Computed values

Task: estimate the MACE-MPA-0 (machine-learned potential) result for FePSe (Pmn2_1) (remark: doubtful: it relaxed to a cell whose proportions differ from the given one's by over 8%).
Answer: volume per atom 14.2 Å³/atom

Task: estimate the HISS result for BeHgGeS4 (I-4).
Answer: wavenumber of the lowest-lying optical phonon at the Brillouin zone centre (negative if imaginary) 63.51 cm^-1

Q: What does MS-PBEl give for Mg6ZnSi (Pm-3)?
A: The enthalpy of formation is 0.05 eV per atom.

Task: estimate the r²SCAN result for CdSiBi2 (I-42d) (-2% uniaxial strain along [100]) (remark: without LO-TO splitting).
Answer: highest Γ-point phonon frequency 300 cm^-1

Q: What does rSCAN give for CuRh2Al4 (Cmmm)?
A: The N(E) within ~0.2 eV of EF is 0.354 states/eV per atom.

Q: What does r²SCAN give for strontium metaniobate (C2/m)?
A: The effective mass of electrons is 1.15 m₀.

Q: What does r²SCAN give for MgAg2SnTe4 (I-4)?
A: The enthalpy of formation is -0.39 eV per atom.

Task: estimate the PET-OMat-S (machine-learned potential) result for zircon-type lutetium phosphate (I4_1/amd) (+1.5% [001] uniaxial strain).
Answer: ΔE vs. the undeformed cell 2.405 meV/atom and σ (uniaxial, tension positive) 4.313 GPa

Task: estimate the HSE12+SOC result for KAgZrF6 (P312) (at 5 GPa).
Answer: calculated bandgap 5.83 eV

Task: estimate the r²SCAN result for YZrZnCd (I4/mmm).
Answer: enthalpy of formation -0.25 eV per atom

Q: What does GGA-PBEsol give for Pb2Fe2OS2F2 (I4/mmm) (under 2 GPa) (remark: without LO-TO splitting)?
A: The highest Γ-point phonon frequency is 558 cm^-1.

Q: What does HSE give for CaSrAu4 (C2/m)?
A: The volume per atom is 24.5 Å³/atom.

Q: What does HSE give for Mn2Ge (P6_3/mmc) (+1% equibiaxial strain in (0001))?
A: The N(E) within ~0.2 eV of EF is 0.609 states/eV per atom, the spin polarisation near the Fermi level is -49.27 % and the highest spin magnetic moment among all atomic sites is 4.282 Bohr magnetons.

Task: estimate the HSE12s+SOC result for Rh3Hg2Sb (P-3m1).
Answer: N(E) within ~0.2 eV of EF 0.524 states/eV per atom

Q: What does rev-vdW-DF2 give for NaMgAt3 (P6_3/mmc) (under 3 GPa)?
A: The volume per atom is 36.1 Å³/atom.

Task: estimate the GGA-PBEsol result for ScTiW4 (F-43m).
Answer: compression modulus 211 GPa

Task: estimate the GGA-PBEsol result for MgHg3Zn2S2Se4 (P1).
Answer: enthalpy of formation -0.54 eV per atom

Q: What does SevenNet-0 (machine-learned potential) give for boron sulfide (Cmc2_1) (-0.5% [100] uniaxial strain)?
A: The ΔE vs. the undeformed cell is 0.135 meV/atom and the σ (uniaxial, tension positive) is -0.532 GPa.

Q: What does rVV10 give for Lu2AgO2 (I4/mmm)?
A: The N(E) within ~0.4 eV of EF is 0.185 states/eV per atom.

Task: estimate the r²SCAN result for Ga3AlP4 (I-42m).
Answer: density 3.675 g/cm^3, mean nearest-neighbour (NN) spacing 2.363 Å, lattice parameter a 5.459 Å, unit-cell parameter c 10.92 Å and average distance between Ga and its 4 nearest neighbours 2.363 Å

Q: What does GGA-PBEsol give for NiAuBi2 (P-3m1) (cell parameters taken from NiAuSn2) (remark: doubtful)?
A: The Fermi-surface average of vF is 7.655 10⁵ m/s.

Q: What does r²SCAN give for Ti2Au3 (P4/nmm) (remark: without LO-TO splitting)?
A: The highest Γ-point phonon frequency is 288 cm^-1.

Q: What does WC give for Ti3Ir2CoAl3 (P-62m)?
A: The N(E) within ~0.2 eV of EF is 0.512 states/eV per atom, the spin polarisation near the Fermi level is 16.75 % and the highest spin magnetic moment among all atomic sites is 0.399 Bohr magnetons.

Task: estimate the BEEF-vdW result for Hf4AgN2S (P-6m2).
Answer: N(E) within ~0.2 eV of EF 0.478 states/eV per atom